Calculated properties

Q: What does r2SCAN+rVV10 give for amorphous SiO1.063N0.624 (remark: a learned potential made the glass; this method failed its lab check; its conductivities tend to be low)?
A: The Allen-Feldman thermal conductivity at 300 K is 1.05 W/(m K) and the thermal diffusivity at 300 K is 0.562 mm²/s.

Task: estimate the DFT-HSE06 result for interstitial H in amorphous ZnSnO3 (mean over sites) (remark: this method missed its lab check; a learned potential made the glass; only 1 of 6 sites gave a value).
Answer: vertical level above valence band (charge -1 to 0) 0.30 eV and vertical level below conduction band (charge -1 to 0) 2.19 eV

Task: estimate the r2SCAN+rVV10 result for amorphous 72.6ZrO2-17.2Ta2O5-10.2Al2O3 (mol%) (remark: a learned potential made the glass; this method failed its lab check; its conductivities tend to be low).
Answer: Allen-Feldman thermal conductivity (600 K) 1.10 W/(m K)

Task: estimate the r2SCAN+rVV10 result for amorphous Al73La27 oxynitride with 47% N (remark: a learned potential made the glass).
Answer: Cahill-Pohl minimum thermal conductivity at 300 K 1.1 W/(m K), Cahill-Pohl minimum thermal conductivity at high temperature 1.3 W/(m K), longitudinal speed of sound 6.45 km/s and transverse speed of sound 3.44 km/s

Task: estimate the DFT-r2SCAN result for amorphous Fe80B12Nb8 (remark: a learned potential made the glass).
Answer: harmonic heat capacity (500 K) 0.446 J/(g K) and harmonic heat capacity (600 K) 0.452 J/(g K)

Q: What does r2SCAN+rVV10 give for amorphous SiO0.138N1.241 (remark: a learned potential made the glass)?
A: The Cahill-Pohl minimum thermal conductivity at 300 K is 1.6 W/(m K), the Cahill-Pohl minimum thermal conductivity at high temperature is 2.4 W/(m K), the longitudinal speed of sound is 10.0 km/s and the transverse speed of sound is 5.74 km/s.

Q: What does DFT-r2SCAN give for amorphous Mo58N33Ti9 (remark: a learned potential made the glass; some cells are partly ordered; not converged)?
A: The thermopower at 300 K is -2.3 μV/K.

Task: estimate the DFT-r2SCAN result for amorphous Fe44P25Co17Si14 (remark: a learned potential made the glass).
Answer: harmonic heat capacity (500 K) 0.514 J/(g K) and harmonic heat capacity (600 K) 0.521 J/(g K)